With r2SCAN, we obtain for Ru_Al at the (110) APB in IrAl in Pm-3m, no. 221 (R = 1/2[1-11], after in-plane sliding away from the ideal structure) a m_Ru at the fault-plane nearest site of 1.13 Bohr magnetons. Calculations on H interstitial in an electrode/dielectric/electrode stack of (010)-oriented monoclinic ZrO2 between TiN(001) (inside the monoclinic ZrO2 film, 9.2 Å off the outer plane of electrode atoms at interface no. 2, 9.2×10¹³ defects per square centimeter) with HSE06 (remark: one site in one model; the defect moves or rebonds away from this site; includes a wider rearrangement of the stack; far spins add noise; only one void was searched; not checked against measurements) yield a formation energy at the Fermi energy of the electrode, using the H2 molecule as the chemical potential reference of -0.17 eV. Calculations on the reaction La(OH)* + 2 F* → La vacancy + LaF2(OH)(g) at a top La atom (originally bonded to 9 F) on LaF3(0001) (1.33 nm² cell) with rev-vdW-DF2//r2SCAN+rVV10 (remark: not checked against measurements) yield an energy cost of releasing the etch product from the surface into the gas phase of 5.42 eV. With r2SCAN, we obtain for SiC in P63mc, no. 186 (4H polytype, pure shear stress on the (10-10) plane in the [0001] direction) (remark: not checked against measurements; the crystal gives way abruptly) a γ_eng at τ_peak of 29.8 %. With HSE06, we obtain for a Mg interstitial in HfO2 in P42/nmc, no. 137 (remark: this charge state isn't settled) a d_min(Mg–O), q = +2 of 1.99 Å and a d_min(Mg–O), q = 0 of 1.96 Å. Calculations on a Ta atom occupying a Si lattice site in zinc blende GeSi (ordered supercell, defect charge +1, Ta displaced from the lattice site, akin to a vacancy–interstitial complex, defect density 1e20 cm^-3, excluding scattering by free carriers) with HSE06 (partly with r2SCAN force constants) + T-matrix and Boltzmann transport (remark: the same calculation in r2SCAN missed its lab check on dopants that give free carriers; from a small supercell, whose images affect the defect strongly; the real, disordered material conducts heat much less well) yield a phonon thermal conductivity at 300 K with the defect's mass mismatch but unchanged force constants of 45.7 W/m·K and a κ_lat at 300 K with the defect modeled as a pure force-constant perturbation of 41.9 W/m·K. Calculations on substitutional N on the O site in amorphous In-Zn-O (In:Zn = 1:1) (O site originally coordinated by three Zn (1.93, 1.95, 2.18 Å) and one In (2.05 Å)) with HISS (remark: a learned potential made the glass; not checked against measurements, and a related check on crystals missed; a single hole may be bound too weakly; one site in one model) yield a donor ionization energy (+1/0) of 0.55 eV, a (0/-1) charge transition level below the CBM of 0.79 eV, a (+1/0) charge transition level above the VBM of 2.34 eV and an acceptor ionization energy (0/-1) of 2.10 eV. With scalar-relativistic LDA, we obtain for an isolated pair of neutral Xe and Pb atoms (lowest electronic state found, head-on collision, by centre-of-mass energy) (remark: not checked against measurements) an internuclear separation at closest approach for E = 300 eV of 1.058 Å, an internuclear separation at closest approach for E = 1000 eV of 0.791 Å and an internuclear separation at closest approach for E = 3000 eV of 0.579 Å. With LAK on r2SCAN geometries, we obtain for an O atom (bonded to 3 In; 3.70 Å from the defect) at interstitial H (charge -1; as H on metal; nearest metals In at 1.8 Å, In at 2.0 Å, Ga at 2.4 Å, In at 2.9 Å and In at 3.5 Å) in amorphous indium-gallium oxide (3:1 In:Ga) (remark: such values missed their lab check; a learned potential made the glass; usually not the lowest form at this charge; includes a lasting rearrangement of the glass) a NQCC C_Q for ¹⁷O of 5.60 MHz. With LAK on r2SCAN geometries, we obtain for an O atom (bonded to 2 In, 1 Ga and 1 Zn; 2.81 Å from the defect) at an O vacancy holding two H (charge 0; as two H on metals; the missing O was bonded to 1 In, 1 Ga and 2 Zn; nearest metals Ga at 1.9 Å, Zn at 2.1 Å, Zn at 2.1 Å, In at 2.4 Å and Zn at 3.3 Å) in a-InGaZnO (In:Ga:Zn = 2:1:3) (remark: such values missed their lab check; a learned potential made the glass) a NQCC C_Q for ¹⁷O of 2.91 MHz. With harmonic transition-state theory on rev-vdW-DF2, we obtain for the dissociation step *CH3C(CH2)(CH3)N → *CH3C(CH3)N + *CH2 on the (110) facet of W (remark: this method missed its lab check on barriers) a log10 of the rate constant of the forward reaction in s⁻¹ at 200 °C of 8.2, a log10 of the rate constant of the forward reaction in s⁻¹ at 300 °C of 9.2, a log10 of the rate constant of the forward reaction in s⁻¹ at 400 °C of 9.8 and a log10 of the reverse reaction rate per site in s⁻¹ at unit coverages and 300 °C of 4.1. Calculations on an O atom (neighbours Zn at 1.90 Å (which has 4 O), In at 2.04 Å (6 O), Zn at 2.12 Å (4 O), In at 2.24 Å (6 O)) in a-InGaZnO (In:Ga:Zn = 5:1:6) (pristine structure from quench run 4, 1 eV line broadening, absolute energy scale set by the measured peak of ZnO) with r2SCAN with half a core hole (remark: not checked against measurements; a learned potential made the glass) yield an O K-edge XANES peak height (absolute cross section, peak 1 of 2) of 1.08 Mb and an O K-edge XAS intensity at the top of peak 2 of 2 (as a cross section) of 0.91 Mb. With RPBE//rev-vdW-DF2, we obtain for SiH2Cl2_ad on the mixed Ni–Si termination of NiSi(111) already covered by Si adatoms at an areal density of 2.6 nm⁻² (A = 1.16 nm²) (remark: the same calculation in rev-vdW-DF2 missed its lab check on clean surfaces) an adsorption energy ΔE_ads (exothermic negative) of 0.21 eV and a ΔΔE_ads vs. clean surface (positive = weaker binding) of 0.01 eV. Calculations on the reaction HfCp(NMe2)3 → C11H22HfN3* + H* (by C-H scission; HfCp(NMe2)3 = (cyclopentadienyl)tris(dimethylamido)hafnium) at a full inhibitor layer of acetic acid (bound by AcOH → C2H3O2* + ½ H2; 6.7 per nm²) on bare Cu(111) (1.48 nm² cell, gas at 10 Pa) with transition-state theory on rev-vdW-DF2//r2SCAN+rVV10 (remark: not checked against measurements; the inhibitors move aside, over an unknown barrier; with estimated vibrations) yield a kB T² d ln k/dT for the reaction from the adsorbed state at 250 °C of 2.30 eV, a log10 k_fwd (k_fwd in s⁻¹, adsorbed reactant) at 250 °C of -9.5 and a log10 of the reaction probability per impingement at T = 250 °C of -24.9. Calculations on the gas-phase reaction ZnCl2 + H2O → ZnCl(OH) + HCl with ωB97M-V//PBE0-D3(BJ) (remark: not checked against measurements) yield a reaction enthalpy at 298 K of 86.6 kJ/mol, a Gibbs free energy of reaction at 298 K and 1 bar of 83 kJ/mol, a Gibbs free energy of reaction at 500 K and 1 bar of 80 kJ/mol and a Gibbs free energy of reaction at 700 K and 1 bar of 77 kJ/mol. Calculations on an O vacancy near the interface of SiO2 on Si0.5Ge0.5(001) strained to Si (0.9 Å into the Si0.5Ge0.5 from interface 1, total charge 0, reaction: Si-Si + H2 → Si-H + H-Si) with HISS (remark: one path at one site in one model; the reactants have a lower arrangement; not checked against measurements) yield an activation barrier in the forward direction of 1.55 eV and an energy difference between final and initial states, E_f − Ei of -0.79 eV. Calculations on the reaction cyclo[CCHCHCH(O)CHCH]* → cyclo[CCCHCH(O)CHCH]* + H* on Mo(110) with RPBE//rev-vdW-DF2 yield a barrier height from the adsorbed reactant to the transition state of 0.40 eV. Calculations on Si–O bond cleavage in Si(OH)3-OTi(OH)3 (titanium silicate cluster model) by OH⁻ in aqueous solution (microsolvated by 3 extra waters, 1 mol/L etchant, associative route) with LC-ωPBE-D3(BJ)/SMD//B3LYP-D4 (remark: this method missed its lab check; the metal has fewer neighbors than in many solids, so may react far more easily than its film; the metal may hold too few waters; forms with a further bridge, which can be much lower, were left out) yield a free energy of activation ΔG_act (25 °C, max. rise from reactants or any prior minimum) of 77.6 kJ/mol and a log10 of the pseudo-first-order Eyring rate constant per bond in s⁻¹ at 25 °C and 1 mol/L etchant of -0.8. With PBEsol on r2SCAN geometries, we obtain for the mean line of the regular Ti atoms inside the electrode in a stack of (001)-oriented monoclinic HfO2 between two (111)-oriented TiN electrodes (remark: one small model of the interface) a σ of the initial-state Ti 2p core-level shifts over atoms of 0.05 eV. With PBE0-D3(BJ), we obtain for gaseous ReO3I a Re-O bond length (central atom to ligand) of 1.687 Å, a Re-I bond length (central atom to ligand) of 2.575 Å, an IAO charge on the central Re of 1.84 e and a Bader partial charge on the Re centre of 2.60 e. With RPBE at r2SCAN's lattice, we obtain for a F atom occupying an O lattice site neighboring a vacant O site in HfSiO4 in I41/amd, no. 141 (charge +1, C1 symmetry, atom: the defect's F, with 1 Si and 2 Hf as neighbours) an Einstein frequency along the stiffest axis (all other atoms fixed) of 461 cm⁻¹. With RPBE, we obtain for the Al monovacancy on the La termination of C15-type Al2La(100) (unreconstructed, termination with the lowest surface energy) (remark: the same calculation in r2SCAN missed its lab check on pure metals' adatoms; its lowest form is La vacancy plus La on Al's site; uses lower magnetic states in which it wasn't relaxed; this ideal face wouldn't be stable in equilibrium) a migration energy along the faster of two perpendicular surface directions of 1.13 eV, an activation energy of diffusion, formation plus migration (along the faster of two perpendicular surface axes, stoichiometric crystal at 300 °C) of 1.31 eV, a migration barrier counted from the lowest metastable state on its path (along the faster of two perpendicular surface axes) of 0.81 eV, a barrier height for defect migration along the slower of two perpendicular surface axes of 1.85 eV, an activation energy of diffusion, formation plus migration (along the slower of two perpendicular surface axes, stoichiometric crystal at 300 °C) of 2.02 eV and a migration barrier counted from the lowest metastable state on its path (along the slower of two perpendicular surface axes) of 1.53 eV. With r2SCAN ΔSCF on HSE06 geometries, we obtain for a Si atom (bonded to 3 O at 1.62 to 1.64 Å and 1 Si at 2.49 Å; 1.5 Å from the defect's centre; 4.9 Å into the amorphous SiO2 from the interface) at an O vacancy (charge 0; 4.4 Å into the amorphous SiO2 from the interface) in a stack of a-SiO2/a-InGaZnO4 stack (model 2) (remark: atoms' shifts narrowly missed their lab check; one small model of the interface; the frozen core made Si's shifts 12% too large in test molecules) a change in the same atom's Si 2p binding energy on introducing the defect of -0.68 eV. With PBEsol, we obtain for perovskite-structured LaLuO3 (monodomain Pnma phase, (001) film biaxially strained by 0%, pseudocubic setting with a ≤ b, fixed-strain response at 0 K) (remark: not checked against measurements) an avg. static dielectric constant κ of 31.0, an out-of-plane static κ of 28.5, a zero-frequency relative permittivity along a of 28.4, a zero-frequency dielectric constant for E ∥ b of 36.0 and a total (ionic + electronic) dielectric constant in the c direction of 28.5.